{"formula": "HfUCs2S6", "sg": "R-3m, no. 166", "xc": "r2SCAN+rVV10", "shortest Hf–S distance [angstrom]": 2.50, "shortest U–S distance [angstrom]": 2.55, "shortest Cs–S distance [angstrom]": 3.61}
{"formula": "GaPt6Mg", "sg": "P4/mmm, no. 123", "xc": "r²SCAN", "volume per atom [Å³/atom]": 15.0}
{"formula": "MnK2F6", "sg": "P63mc, no. 186", "xc": "r2SCAN+U", "effective density of states at the valence band edge at room temperature [cm⁻³]": 2.5e+21, "E(VB) − E(VB−1) in the spin channel of the valence-band maximum [eV]": 0.00, "energy separation between the spin-up and spin-down valence-band maxima [eV]": 0.22}
{"formula": "Pd5NiMg6", "sg": "Cmmm, no. 65", "xc": "r²SCAN", "N_3d(EF) of Ni in states/(eV·Ni atom)": 0.53, "N_4d(EF) of Pd in states/(eV·Pd atom)": 0.15}